Simulation summary

Within RPBE ΔSCF on r2SCAN+rVV10 geometries, an O atom (in C4CrO4; bonded to C; O-C 1.17 Å) of reacted Cr(CO)6 (split into C4CrO4 (on Ir) and 2 × CO (on Ir)) on adsorbate-free Ir (111) facet (θ = 0.98 nm⁻²) (remark: its lab check passed, but had no case like this; other products may be lower) is found to have a core-level O 1s binding energy (from the Fermi level, calibrated to one measured line) of 530.75 eV. The reaction N-H* + ZrCp(NMe2)3 → N-Zr(NMe2)3* + CpH (ZrCp(NMe2)3 = (cyclopentadienyl)tris(dimethylamido)zirconium) on a-Si3N4 with an areal density of 4.3 per nm² for NH2 and 4.3 per nm² for NH (A = 1.16 nm² per cell) was studied in optB88-vdW//r2SCAN+rVV10 (remark: not checked against measurements; includes a surface proton's move; its edge-sharing tetrahedra may be unusually reactive; one patch of a glass that a learned potential made; the slab has a lower form), where its reaction energy (from the separated reactants to the adsorbed products) equals -0.96 eV, its reaction energy (from the separated reactants to the separated products) equals -0.33 eV and its desorption energy of the gaseous product equals 0.64 eV. Within PBEsol on r2SCAN+rVV10 geometries, perovskite SrTiO3 with 1 Ti replaced by Si in a supercell of 8 formula units (fully relaxed, R-3, pseudocubic setting, a ≤ b ≤ c) (remark: not checked against measurements) is found to have a mean Born effective charge of Sr along a of 2.55 e, a mean Born effective charge of Sr along b of 2.55 e, a mean Born effective charge of Sr along c of 2.55 e, a mean Born effective charge of Ti along a of 7.12 e, a mean Born effective charge of Ti along b of 7.12 e and a mean Born effective charge of Ti along c of 7.12 e. Ge–Ge bond scission by aqueous HF2⁻ in Ge(GeH3)(SiH3)(OH)-GeH3 (SiGe cluster model) (direct mechanism with no adduct intermediate, 3 additional explicit waters, etchant concentration 1 mol/L) was studied in ωB97M-V/C-PCM//B3LYP-D4 (remark: this method missed its lab check; ωB97M-V's barriers for Ge and SiGe are far above those from measured etch rates), where its Gibbs energy barrier at 25 °C (largest rise from the reactants or any minimum reached first) equals 151.1 kJ/mol and its log10 of the Eyring rate per bond in s⁻¹ (25 °C, 1 mol/L of etchant) equals -13.7. A lithium atom occupying an indium lattice site (Li_In) in InP (q = -2, without phonon-carrier scattering) was studied in PBEsol (partly with r2SCAN force constants) + T-matrix and Boltzmann transport (remark: the same calculation in r2SCAN missed its lab check on dopants that give free carriers; the defect's scattering is probably a little low; the change in the bonds probably reaches beyond the atoms calculated), where its threshold defect concentration (lowering the lattice thermal conductivity at 300 K by 10%) equals 3e+18 cm⁻³ and its threshold defect concentration (lowering the lattice thermal conductivity at 300 K by 50%) equals 4.4e+19 cm⁻³. A vacancy of Ga in β-Ga2O3 (space group C2/m) (charge +1, spin 1, on the Ga site with 4 O at a mean 1.84 Å, about C1 symmetry, nucleus: Ga with 6 O at 1.91 to 2.17 Å, 4.48 Å from the atom with the most spin) was studied in HSE06 hybrid DFT (remark: a lower, rearranged state exists; the state is in doubt; the isotropic part lacks core polarization), where its isotropic ⁶⁹Ga hyperfine coupling a equals -10.7 MHz and its axial ⁶⁹Ga hyperfine coupling b (A∥ = a + 2b) equals 0.66 MHz. An Al atom (bonded to 4 O at 1.69 to 1.81 Å; 0.2 Å into the amorphous Al2O3 from the interface) in a stack of amorphous SiO2 capped with amorphous Al2O3 was studied in PBEsol ΔSCF on HSE06 geometries (remark: atoms' shifts narrowly missed their lab check; one small model of the interface; the frozen core made Al's shifts 12% off in test molecules), where its core-level Al 2p binding-energy shift (relative to the mean line inside the amorphous Al2O3) equals 0.25 eV, its initial-state part of the Al 2p shift (relative to the mean line inside the amorphous Al2O3) equals 0.03 eV and its final-state (screening) part of the Al 2p shift (relative to the mean line inside the amorphous Al2O3) equals 0.22 eV. the asymmetric 51.7° grain boundary (6 -8 5)/(2 0 -1) (Σ25) in fluorite NiSi2 was studied in LAK + Landauer transport (remark: the same calculation in r2SCAN missed its lab check on pure metals' clean boundaries), where its specific resistance equals 3.44 fΩ m², its mean electron reflection probability (incident from the (6 -8 5) grain) equals 65.7 %, its mean electron reflection probability (incident from the (2 0 -1) grain) equals 63.6 % and its Landauer conductance per area equals 0.1876 ×10¹⁵ S/m². wurtzite GaN doped with 33.3% La on the cation sites ((0001) thin film under -3% biaxial strain, one quasirandom Ga32La16N48 supercell, monodomain state) was studied in DFT (PBEsol) (remark: not checked against measurements), where its piezoelectric constant e31 equals -1.01 C/m², its piezoelectric constant e15 equals -0.78 C/m² and its piezoelectric constant e31,f of a clamped film equals -0.95 C/m². Within r2SCAN meta-GGA, decohesion at a (111) layer of sulfur atoms substituting for aluminum in Al (space group Fm-3m, #225) (S areal density 3.63 nm⁻², i.e. 1 per 4 in-plane primitive cells, uncharged cell, interlayer spacing 2.30 Å at the cut) is found to have a traction (at a rigid opening of 0.25 Å) of 6.93 GPa, a traction (at a rigid opening of 0.45 Å) of 8.46 GPa, a traction (at a rigid opening of 0.49 Å) of 8.49 GPa, a traction (at a rigid opening of 0.65 Å) of 8.11 GPa, a traction (at a rigid opening of 0.9 Å) of 6.90 GPa and a traction (at a rigid opening of 1.4 Å) of 4.26 GPa. Within binary-encounter-Bethe (BEB) theory on Hartree-Fock orbitals with an ωB97M-V threshold, gaseous InMeCl (name: chloro(methyl)indium) (remark: not checked against measurements) is found to have a total electron-impact ionization cross section at 50 eV of 9.99 Å², a total electron-impact ionization cross section at 70 eV of 10.4 Å², a total electron-impact ionization cross section at 100 eV of 10.0 Å², a total electron-impact ionization cross section at 200 eV of 7.99 Å², a total electron-impact ionization cross section at 500 eV of 4.77 Å² and a total electron-impact ionization cross section at 1000 eV of 2.93 Å². Within ωB97M-V//r2SCAN+rVV10, the etch step (*O)2SiF2 + HCOOH(g) → (*O)SiF2(OCHO) + *OH (HCOOH breaking the Si-O back bond) on α-quartz SiO2(0001) with 9.7 geminal silanols per nm² (1.44 nm² cell) (remark: r2SCAN+rVV10 missed its lab check on barriers) is found to have an activation barrier (from the adsorbed state) of 1.84 eV, a transition-state energy (relative to the separated reactants) of 1.16 eV and a reverse barrier of 0.53 eV. Within HSE06 on r2SCAN geometries, an O atom (bonded to 2 In and 2 Zn; 3.70 Å from the defect) at an O vacancy (charge 0; the missing O was bonded to 3 In; nearest metals In at 1.8 Å, In at 1.9 Å, In at 2.7 Å, Zn at 3.0 Å and Zn at 3.3 Å) in amorphous In-Zn oxide (In:Zn = 1:1) (remark: such values missed their lab check; a learned potential made the glass) is found to have a quadrupole coupling C_Q of ¹⁷O of -1.71 MHz. Within r2SCAN+rVV10, NaCl-type MgO with 2 Ba substituted for Mg per 16 formula units (one quasi-random cell, stress-free, space group Fmm2) (remark: not checked against measurements; the rock-salt cell is partly reconstructed) is found to have a share of O in the valence band edge of 0.91, a share of Ba in the valence band edge of 0.08, a share of Mg in the conduction band edge of 0.48, a share of O in the conduction band edge of 0.46 and a share of Ba in the conduction band edge of 0.06. Within HSE06 on r2SCAN+rVV10 geometries, wurtzite GaN, 180° domain wall, (10-10) wall plane (IDB*, zigzag orientation, biaxial strain ε = +2% in the plane normal to [0001]) (remark: not checked against measurements) is found to have a wall energy of 276.6 mJ/m² and a barrier for the whole wall to move one step of 475.9 mJ/m². Within HSE06 on r2SCAN+rVV10 geometries, antipolar orthorhombic ZrO2 (Pbca) with 6.25 cat.% Al, 6.25 cat.% Sc and charge-compensating oxygen vacancies (3.12% of O sites) (relaxed lattice parameters and positions (zero stress), one Zr28Al2Sc2O62 SQS, no configurational averaging) (remark: not checked against measurements; a more distorted form of the stress-free polar phase is lower) is found to have a highest filled level relative to the polar Pca21 phase's (aligned at the anions) of -0.01 eV and a lowest empty level relative to the polar Pca21 phase's (aligned at the anions) of -0.01 eV.